First-principles data

Crystal  Space group  System  Method  Remark  Result
GaSnNbO6  P-421m  -  Meep, on r²SCAN with the gap of HSE06  -  193 nm extinction ratio as a wire-grid polarizer 37.0 dB; WGP transmission T (λ = 193 nm) 28 %
Ce3N4  I-43d  (310) surface  DFT (r2SCAN)  perhaps lowered by a distortion  E_surf 1.21 J m-2
Ag1 Ga1 Ge1 P4 Si1 (211)  I-4  -  r²SCAN+rVV10  may be polar  E_surf 1.05 J m-2
Cd1 Cu1 O2  P4/mmm  carriers: holes  HSE06 with spin-orbit coupling where it matters, averaged at 300 K  without spin-orbit coupling  average effective mass of holes with the HSE06 hybrid functional 0.74 m0
orthorhombic perovskite sodium magnesium hydride  -  -  DFT (r2SCAN)  -  B_0 30 GPa
ordered In0.75Al0.25P  P-43m  -  B3LYP  -  atomic volume 25.1 Å³ per atom
TiGe7O16  Fmmm  -  hybrid DFT (HSE06)  -  net spin moment 0.00 μB/atom
Au4 O5 W1  I-4  temperature: 600, bands: hse06, carriers: holes, doping: 19  r²SCAN's bands fitted to HSE06's (with spin-orbit coupling)  -  electronic band gap used (HSE06 hybrid functional, spin-orbit effects included) 2.33 eV
LiMnF3  Cc  -  r²SCAN+U  -  net spin moment 0.00 μB/atom
Ga2 P4 Sr3  C2/c  -  hybrid DFT (HSE06)  -  lattice contribution to the thermal conductivity at room temperature, maximum over all directions (Boltzmann transport, HSE06) 2.44 W/mK
Bi8 Cu3 Li1 Te2  R3m  -  r²SCAN+rVV10  -  atomic volume 29.1 Å³ per atom
Sc1 Se2 Y1  R-3m  -  DFT-PBEsol  -  modulus of rigidity 38 GPa; Young modulus 99 GPa
AgHgBeInTe4  I-4  -  harmonic phonons in HSE06 (as a correction to r²SCAN's)  -  lowest zone-center optical phonon frequency (HSE06, imaginary shown as negative) 39 1/cm; highest Γ-point phonon frequency without LO-TO splitting (HSE06) 436 1/cm; lowest phonon frequency at cell-doubling wavevectors (HSE06, negative if imaginary) 27 1/cm; largest imaginary phonon frequency (HSE06, given as negative, 0 if none) 0 1/cm; HSE06 maximum phonon frequency ω_max 442 1/cm; average phonon frequency (HSE06) 137 1/cm
ordered Rb0.5K0.5BaTiNbO6  Pm  -  DFT (r2SCAN)  -  maximum thickness-extensional electromechanical coupling k_t² 52.9 %; largest e_33 over all crystal orientations 6.40 C/m2; largest thin-film transverse piezoelectric coefficient e31,f 18.13 C/m2; highest longitudinal piezoelectric g constant 144.3 mV m/N; max. harvester FoM e31,f²/ε 169.3 GPa; hydrostatic piezoelectric coefficient d_h 24.3 pC/N
B1 Ni4 Si1  Pnma  -  r²SCAN, at 300 K with vibrations  -  vibrationally corrected r²SCAN volume at room temperature 9.83 Å³ per atom
S4 Ti3  P6_3/m  -  DFT (r2SCAN)  -  formation energy per atom -1.66 eV atom⁻¹